{"formula": "ScTaFe3Pt3", "sg": "P-4m2", "case": "+2% biaxial strain in the (001) plane", "xc": "rSCAN", "density of states within about 0.2 eV of the Fermi level [states/eV per atom]": 0.418, "spin polarisation near the Fermi level [%]": -79.81, "largest spin moment on one atom [μB]": 2.537}
{"formula": "AuGaO₂", "sg": "No. 156", "xc": "PBE+D3(BJ)", "remark": "doubtful", "density of states within about 0.2 eV of the Fermi level [states/eV per atom]": 0.294}
{"formula": "Hg₄Sb", "sg": "No. 166", "xc": "DFT (PBE)", "density of states within about 0.2 eV of the Fermi level [states/eV per atom]": 0.397}
{"formula": "W₂VSi₆", "sg": "No. 69", "xc": "DFT (PBE)", "density of states within about 0.2 eV of the Fermi level [states/eV per atom]": 0.322}
{"formula": "Y₂Re₄SiGeC₂", "sg": "No. 38", "xc": "optB88-vdW", "density of states within about 0.2 eV of the Fermi level [states/eV per atom]": 0.511}
{"formula": "CuSiP₂", "sg": "No. 122", "case": "(001) plane strained biaxially by +1.2%", "xc": "DFT (PBE)", "density of states within about 0.2 eV of the Fermi level [states/eV per atom]": 0.571, "energy relative to the unstrained cell [meV/atom]": 1.628, "mean in-plane stress, positive in tension [GPa]": 1.220}
{"formula": "Ag₂InTaO₅", "sg": "No. 99", "xc": "DFT (PBE)", "remark": "doubtful", "density of states within about 0.2 eV of the Fermi level [states/eV per atom]": 0.053}
{"formula": "CsCl-type YRh", "case": "uniaxially strained by -2.25% along [001], zero transverse strain", "xc": "DFT (PBEsol)", "density of states within about 0.2 eV of the Fermi level [states/eV per atom]": 0.493, "energy relative to the unstrained cell [meV/atom]": 4.293, "uniaxial stress, positive in tension [GPa]": -3.481}
{"formula": "WTiO₄", "sg": "No. 65", "xc": "DFT (LDA)", "density of states within about 0.2 eV of the Fermi level [states/eV per atom]": 0.614}
{"formula": "TaWC2", "sg": "P4/mmm", "case": "+2.4% biaxial strain in the (100) plane", "xc": "DFT (PBE)", "density of states within about 0.2 eV of the Fermi level [states/eV per atom]": 0.435, "mean Fermi velocity [10⁵ m/s]": 7.699, "mean in-plane stress, positive in tension [GPa]": 14.38}
{"formula": "Ti₄InAlP₂", "sg": "No. 187", "xc": "TPSS", "density of states within about 0.2 eV of the Fermi level [states/eV per atom]": 0.442}
{"formula": "PdAuAg₆", "sg": "No. 123", "case": "(001) plane strained biaxially by -2.4%", "xc": "DFT (LDA)", "density of states within about 0.2 eV of the Fermi level [states/eV per atom]": 0.214}
{"formula": "Pb₂NCl", "sg": "No. 166", "case": "at a pressure of 1 GPa", "xc": "DFT (r2SCAN)", "density of states within about 0.2 eV of the Fermi level [states/eV per atom]": 0.092}
{"formula": "Fe₄CdB₄Pb", "sg": "No. 65", "case": "at a pressure of 16 GPa", "xc": "DFT (PBEsol)", "density of states within about 0.2 eV of the Fermi level [states/eV per atom]": 0.566, "spin polarisation near the Fermi level [%]": -5.97, "largest spin moment on one atom [μB]": 0.968}
{"formula": "YP", "sg": "No. 225", "xc": "optB86b-vdW", "density of states within about 0.2 eV of the Fermi level [states/eV per atom]": 0.109}
{"formula": "NbWS3Te", "sg": "P3m1", "case": "+3% biaxial strain in the (0001) plane, other dimensions held", "xc": "r2SCAN+rVV10", "density of states within about 0.2 eV of the Fermi level [states/eV per atom]": 0.706}
{"formula": "Ni₄TiAl₃", "sg": "No. 229", "xc": "DFT (LDA)", "density of states within about 0.2 eV of the Fermi level [states/eV per atom]": 0.608}
{"formula": "Sr2Hg4CdIn", "sg": "R-3m", "case": "-0.8% uniaxial strain along [1-100]", "xc": "DFT (PBEsol)", "density of states within about 0.2 eV of the Fermi level [states/eV per atom]": 0.426, "energy relative to the unstrained cell [meV/atom]": 0.133, "uniaxial stress, positive in tension [GPa]": -0.303}
{"formula": "S", "sg": "Pm-3m", "case": "+0.5% uniaxial strain along [111]", "xc": "AM05", "density of states within about 0.2 eV of the Fermi level [states/eV per atom]": 0.443, "mean Fermi velocity [10⁵ m/s]": 15.12}
{"formula": "ZnGeAs2", "sg": "R3m", "xc": "DFT (LDA)", "density of states within about 0.2 eV of the Fermi level [states/eV per atom]": 0.154, "mean Fermi velocity [10⁵ m/s]": 4.891, "shear modulus (Hill average) [GPa]": 30.62, "Young's modulus (Hill average) [GPa]": 80.14, "energy relative to the I-42d structure [meV/atom]": 64.71, "Poisson's ratio (Hill average)": 0.308}
{"formula": "CuGaS₂", "sg": "No. 156", "case": "+2% biaxial strain in (0001), no Poisson relaxation", "xc": "DFT (PBEsol)", "density of states within about 0.2 eV of the Fermi level [states/eV per atom]": 0.145, "energy relative to the unstrained cell [meV/atom]": 7.894, "mean in-plane stress, positive in tension [GPa]": 3.338}
{"formula": "Al3Ni2", "sg": "R-3m", "case": "+2% uniaxial strain along [0001], other dimensions held", "xc": "DFT (r2SCAN)", "density of states within about 0.2 eV of the Fermi level [states/eV per atom]": 0.625}
{"formula": "AgCu₂Al", "sg": "No. 216", "xc": "DFT (PBE)", "density of states within about 0.2 eV of the Fermi level [states/eV per atom]": 0.272, "mean Fermi velocity [10⁵ m/s]": 12.37}
{"formula": "MgCuO₂", "sg": "No. 187", "xc": "DFT (PBE)", "density of states within about 0.2 eV of the Fermi level [states/eV per atom]": 0.451, "mean Fermi velocity [10⁵ m/s]": 2.911, "spin polarisation near the Fermi level [%]": 9.82}
{"formula": "NaCl-type LaSe", "xc": "SCAN", "density of states within about 0.2 eV of the Fermi level [states/eV per atom]": 0.580, "mean Fermi velocity [10⁵ m/s]": 7.148}
{"formula": "rock-salt LuS", "xc": "revTPSS", "density of states within about 0.2 eV of the Fermi level [states/eV per atom]": 0.409, "mean Fermi velocity [10⁵ m/s]": 9.447}
{"formula": "WNbS₄", "sg": "No. 187", "xc": "DFT (r2SCAN)", "density of states within about 0.2 eV of the Fermi level [states/eV per atom]": 0.408}
{"formula": "Fe2Mn", "sg": "I4/mmm", "case": "-4.5% uniaxial strain along [110]", "xc": "DFT (PBE)", "remark": "doubtful", "density of states within about 0.2 eV of the Fermi level [states/eV per atom]": 1.011, "mean Fermi velocity [10⁵ m/s]": 3.321, "spin polarisation near the Fermi level [%]": -5.08, "largest spin moment on one atom [μB]": 1.649}
{"formula": "PtPdTi₂Ge₄", "sg": "No. 6", "xc": "PW91", "density of states within about 0.2 eV of the Fermi level [states/eV per atom]": 0.480}
{"formula": "V₂SSe₃", "sg": "No. 156", "case": "(0001) plane strained biaxially by -1%", "xc": "r2SCAN+rVV10", "density of states within about 0.2 eV of the Fermi level [states/eV per atom]": 0.135, "spin polarisation near the Fermi level [%]": -31.70, "largest spin moment on one atom [μB]": 1.048}
{"formula": "NiTe₂", "sg": "No. 194", "xc": "DFT (PBE)", "density of states within about 0.2 eV of the Fermi level [states/eV per atom]": 0.511}
{"formula": "MnNiAl", "sg": "P63/mmc", "xc": "DFT (LDA)", "density of states within about 0.2 eV of the Fermi level [states/eV per atom]": 0.695, "spin polarisation near the Fermi level [%]": -38.46, "largest spin moment on one atom [μB]": 2.940}